DFT results

Calculations on the aqueous equilibrium [Hg(H2O)6]²⁺ + C2H7NO ⇌ [Hg(C2H7NO)(H2O)3]²⁺ + 3 H2O (ligand, in any protonation state: ethanolamine) with ωB97M-V/SMD//B3LYP-D4 with 12 explicit outer waters (remark: this method missed its lab check; the method's mean absolute error on like measurements is 1.8 log units) yield a log10 K_assoc at T = 25 °C of 8.5 and a standard reaction free energy ΔG° at 25 °C of -48.7 kJ mol⁻¹.
Calculations on the conversion of [Ge(H2O)4]²⁺ to [GeCl(H2O)2]⁺ in water by uptake of one Cl⁻ ion and loss of 2 H2O with ωB97M-V/SMD//B3LYP-D4 with no outer waters (remark: this method missed its lab check; the method's mean absolute error on like measurements is 8.1 log units) yield a log10 K_assoc at T = 25 °C of 14.5 and a standard reaction free energy ΔG° at 25 °C of -83.0 kJ mol⁻¹.
Calculations on the reaction [Ni(H2O)6]²⁺ + C9H6NO⁻ ⇌ [Ni(C9H6NO)(H2O)4]⁺ + 2 H2O in aqueous solution (ligand, in any protonation state: 8-hydroxyquinolinate) with ωB97M-V/SMD//B3LYP-D4 with 12 explicit outer waters (remark: this method missed its lab check; the method's mean absolute error on like measurements is 1.8 log units) yield a log10 K_assoc at T = 25 °C of 13.3 and a standard reaction free energy ΔG° at 25 °C of -75.9 kJ mol⁻¹.
Calculations on the aqueous complexation of [Ni(H2O)6]²⁺ by C3H10N2 yielding [Ni(C3H10N2)(H2O)4]²⁺ + 2 H2O (ligand, in any protonation state: 1,3-diaminopropane) with r2SCAN-D4/SMD//B3LYP-D4 with 12 explicit outer waters (remark: the same calculation in ωB97M-V/SMD missed its lab check; the method's mean absolute error on like measurements is 1.9 log units) yield a log10 K_assoc at T = 25 °C of 11.4.
Calculations on the reaction [Sn(H2O)5]²⁺ + C2H3O2⁻ ⇌ [Sn(C2H3O2)(H2O)3]⁺ + 2 H2O in aqueous solution (ligand, in any protonation state: acetate) with r2SCAN-D4/SMD//B3LYP-D4 with 12 explicit outer waters (remark: the same calculation in ωB97M-V/SMD missed its lab check; the method's mean absolute error on like measurements is 1.9 log units) yield a log10 K_assoc at T = 25 °C of 1.6.
Calculations on the aqueous-phase reaction of [Au(H2O)2]⁺ with CH2N5⁻ giving [Au(CH2N5)(H2O)] + H2O (ligand, in any protonation state: 5-aminotetrazolate) with r2SCAN-D4/SMD//B3LYP-D4 with 12 explicit outer waters (remark: the same calculation in ωB97M-V/SMD missed its lab check; the method's mean absolute error on like measurements is 1.9 log units) yield a log10 K_assoc at T = 25 °C of 13.9.
Calculations on the binding of I⁻ to [AgI2(H2O)]⁻ in water to give [AgI3]²⁻ and H2O with ωB97M-V/SMD//B3LYP-D4 with 12 explicit outer waters (remark: this method missed its lab check; the method's mean absolute error on like measurements is 1.8 log units) yield a log10 K_assoc at T = 25 °C of 0.4 and a standard reaction free energy ΔG° at 25 °C of -2.3 kJ mol⁻¹.
With LC-ωPBE-D3(BJ)/SMD//B3LYP-D4 with no outer waters, we obtain for the aqueous complexation reaction [Ni(NH3)2(H2O)4]2+ + NH3 = [Ni(NH3)3(H2O)3]2+ + H2O (remark: the same calculation in ωB97M-V/SMD missed its lab check; the method's mean absolute error on like measurements is 8.8 log units) a log10 K_assoc at T = 25 °C of 5.1.
Calculations on the aqueous complexation reaction [In(H2O)6]³⁺ + C6H4NO2⁻ = [In(C6H4NO2)(H2O)4]²⁺ + 2 H2O (ligand, in any protonation state: picolinate) with LC-ωPBE-D3(BJ)/SMD//B3LYP-D4 with no outer waters (remark: the same calculation in ωB97M-V/SMD missed its lab check; the method's mean absolute error on like measurements is 8.8 log units) yield a log10 K_assoc at T = 25 °C of 18.4.
Calculations on the reaction [Ga(C2H4NO2)(H2O)4]²⁺ + C2H4NO2⁻ ⇌ [Ga(C2H4NO2)2(H2O)2]⁺ + 2 H2O in aqueous solution (ligand, in any protonation state: glycinate) with DLPNO-CCSD(T)/CBS//B3LYP-D4 plus ωB97M-V/SMD solvation with no outer waters (remark: the same calculation in ωB97M-V/SMD missed its lab check; the method's mean absolute error on like measurements is 9.5 log units) yield a log10 K_assoc at T = 25 °C of 21.1.
Calculations on the formation of the neutral aqueous complex [AuCl3(H2O)] from [AuCl2(H2O)2]⁺ and Cl⁻ with release of H2O with PBE0-D3(BJ)/SMD//B3LYP-D4 with no outer waters (remark: the same calculation in ωB97M-V/SMD missed its lab check; the method's mean absolute error on like measurements is 8.8 log units) yield a log10 K_assoc at T = 25 °C of 20.3.
With LC-ωPBE-D3(BJ)/SMD//B3LYP-D4 with no outer waters, we obtain for the aqueous complexation reaction [In(H2O)6]³⁺ + C9H6NO⁻ = [In(C9H6NO)(H2O)4]²⁺ + 2 H2O (ligand, in any protonation state: 8-hydroxyquinolinate) (remark: the same calculation in ωB97M-V/SMD missed its lab check; the method's mean absolute error on like measurements is 8.8 log units; a structure keeps a stray imaginary mode) a log10 K_assoc at T = 25 °C of 25.5.
Calculations on the aqueous complexation reaction [Ni(H2O)6]2+ + C5H5N = [Ni(C5H5N)(H2O)5]2+ + H2O (ligand, in any protonation state: pyridine) with PBE0-D3(BJ)/SMD//B3LYP-D4 with no outer waters (remark: the same calculation in ωB97M-V/SMD missed its lab check; the method's mean absolute error on like measurements is 8.8 log units) yield a log10 K_assoc at T = 25 °C of 3.9.
Calculations on the aqueous-phase conversion of [In(H2O)6]³⁺ to [In(C8H5O4)(OH)(H2O)4]⁺ by uptake of C8H4O4²⁻ and loss of H2O (ligand, in any protonation state: phthalate) with PBE0-D3(BJ)/SMD//B3LYP-D4 with no outer waters (remark: the same calculation in ωB97M-V/SMD missed its lab check; the method's mean absolute error on like measurements is 8.8 log units) yield a log10 K_assoc at T = 25 °C of 17.0.
Calculations on the aqueous equilibrium [Co(H2O)6]²⁺ + C2H3N3 ⇌ [Co(C2H3N3)(H2O)5]²⁺ + H2O (ligand, in any protonation state: 1,2,4-triazole) with ωB97M-V/SMD//B3LYP-D4 with no outer waters (remark: this method missed its lab check; the method's mean absolute error on like measurements is 8.1 log units) yield a log10 K_assoc at T = 25 °C of 2.0 and a standard reaction free energy ΔG° at 25 °C of -11.7 kJ mol⁻¹.
Calculations on the binding of Cl⁻ to [CoCl4(H2O)2]⁻ in water to give [CoCl5(H2O)]²⁻ and H2O with ωB97M-V/SMD//B3LYP-D4 with 12 explicit outer waters plus a DLPNO-CCSD(T) correction found without them (remark: the same calculation in ωB97M-V/SMD missed its lab check; the method's mean absolute error on like measurements is 2.3 log units; a large T1 diagnostic; a closed shell was kept, though an open one is lower; a species may have a lower form) yield a log10 K_assoc at T = 25 °C of -5.0.